substitutional La replacing Hf at the monoclinic HfO2 (100) twin boundary, replacing Hf 1.1 Å from the boundary plane, charge state of -1, 1.10 nm² of boundary per solute by r2SCAN meta-GGA (remark: not checked against measurements; no finite-size charge correction) => segregation energy from a substitutional site in bulk HfO2 (negative if bound) -0.13 eV